DFT results

With r2SCAN+rVV10, we obtain for BaTiF6(11-20)/rhombohedral Ga2O3(0001) a separation work of 0.49 J/m^2, a shortest interatomic distance across the interface of 1.99 Å and an interfacial dipole of -0.76 eV.

With r2SCAN+rVV10, we obtain for a Pt(111)/BaO-terminated BaSnO3(001) stack an equilibrium interfacial distance d0 of 2.51 Å.

Calculations on LaLuO3(100) covered by NiAl(110) with r2SCAN+rVV10 with HSE06 band edges (remark: this method failed a lab check: a barrier's change between two metals on one substrate) yield a Schottky barrier to the conduction band of 3.28 eV and a Schottky barrier to the valence band of 3.28 eV.

Calculations on MoN(10-10)/tetragonal ZrO2(001) with r2SCAN+rVV10 (remark: this method failed a lab check: work of separation) yield a separation work of 2.52 J/m^2.

With r2SCAN+rVV10, we obtain for P4/mbm Hf3Ge2(110) on I-42d CuBSe2(110) a shortest interatomic distance across the interface of 2.11 Å and an interfacial dipole of -0.24 eV.

Calculations on AlInN2(100) [wurtzite (11-20)]/Sb2Se3(100) with r2SCAN+rVV10 with HSE06 band edges yield a valence-band offset (film minus the substrate) of -0.98 eV and a conduction-band offset (film minus the substrate) of 0.19 eV.

Calculations on an Ir(001)/Sn-terminated CaSnO3(010) stack with r2SCAN+rVV10 with HSE06 band edges yield a Schottky barrier to the conduction band of 1.85 eV.

Calculations on ZrSi2(021)/BaMgF4(010) with r2SCAN+rVV10 (remark: this method failed a lab check: work of separation) yield a separation work of 0.33 J/m^2.